crystal  system  functional  remark  change in vacuum level on surface modification, aligned to the potential in the slab interior [eV]
HBr-covered tetragonal SrTiO₃(001), SrO-terminated, at 0.8 HBr per nm², starting from the bare surface  1.21 nm² surface cell  RPBE//r2SCAN+rVV10  -  1.23
initially bare rutile SnO2(110), after replacing 0.8 O per nm² by S  1.29 nm² surface cell  r2SCAN+rVV10  sensitive to the slab's thickness  0.02
HBr-covered hexagonal La₂O₃(0001) (1.7 HBr per nm², starting from the bare surface)  1.20 nm² surface cell  HSE06//r2SCAN+rVV10  -  0.57
rearranged form of fluorinated α-Al2O3(1-102), with terminal F and bridging F, after replacing 2.5 O per nm² by 2 F each  1.22 nm² surface cell  rev-vdW-DF2//r2SCAN+rVV10  a rebuilt layer, which a real surface needn't reach  0.83
Ge(100)-(2×1):Cl (one Cl per dimer atom) with 0.8 O per nm² adsorbed  1.28 nm² surface cell  r2SCAN+rVV10  a rebuilt layer, which a real surface needn't reach; this method missed its lab check on level shifts  0.06
Cl/diamond(100), coverage 2.0 Cl nm⁻², adsorbed on the clean 2×1 reconstruction with symmetric dimers  1.01 nm² surface cell  r2SCAN+rVV10  r2SCAN+rVV10's magnetism here may be an artefact; this method missed its lab check on level shifts  0.08
fluorinated m-ZrO₂(001) (7.5 bridging F nm⁻²) after exchange of 3.7 O nm⁻² for 2 F apiece  1.07 nm² surface cell  HSE06//r2SCAN+rVV10  -  1.40
GaN(0001), with NH2 on three in four of the top Ga atoms and NH3 on the rest, after replacing 1.0 NH2 per nm² by Cl  1.05 nm² cell  rev-vdW-DF2//r2SCAN+rVV10  the polar slab has an unscreened field  0.29
initially bare amorphous HfO2, after adsorbing 5.0 HBr per nm²  1.20 nm² cell  HSE06//r2SCAN+rVV10  a rebuilt layer, which a real surface needn't reach; one patch of a glass that a learned potential made  0.36
initially clean rutile GeO₂(110) with 1.9 adsorbed HCl molecules per nm²  1.07 nm² surface cell  r2SCAN+rVV10  sensitive to the slab's thickness  -0.20
initially bare MgO(100), after replacing 5.7 O per nm² by 2 Cl each  1.41 nm² cell  rev-vdW-DF2//r2SCAN+rVV10  a rebuilt layer, which a real surface needn't reach  2.06
rearranged amorphous SiO₂ with free OH groups after adsorption of 2.8 HCl/nm²  1.45 nm² surface cell  r2SCAN+rVV10  a rebuilt layer, which a real surface needn't reach; one patch of a glass that a learned potential made  0.33
NH₂/NH-terminated a-Si₃N₄ with 3.4 HCl/nm² adsorbed (rearranged structure)  1.16 nm² surface cell  rev-vdW-DF2//r2SCAN+rVV10  a rebuilt layer, which a real surface needn't reach; one patch of a glass that a learned potential made; the starting surface has a lower form  1.32
initially clean amorphous InGaZnO₄ with 7.7 O atoms per nm² replaced by S  1.16 nm² surface cell  RPBE//r2SCAN+rVV10  a rebuilt layer, which a real surface needn't reach; one patch of a glass that a learned potential made; the slab may be too thin  0.55
initially bare Si(111), with adatoms and rest atoms (2×2), after adsorbing 3.9 Br per nm²  1.53 nm² cell  HSE06//r2SCAN+rVV10  r2SCAN+rVV10 missed its lab check on level shifts  0.51
restructured pre-fluorinated w-ZnO(101̄0) carrying F, after O-to-F exchange of 3.0 O nm⁻² at 2 F per O removed  1.34 nm² surface cell  HSE06//r2SCAN+rVV10  a rebuilt layer, which a real surface needn't reach  0.43
2D MoS₂ (one monolayer thick) after uptake of 1.4 H atoms per nm²  1.40 nm² surface cell  r2SCAN+rVV10  -  -0.25
fluorinated bixbyite Y2O3(111), with 3.1 bridging F per nm², after adsorbing 3.1 HF per nm²  1.94 nm² cell  RPBE//r2SCAN+rVV10  a rebuilt layer, which a real surface needn't reach  -1.01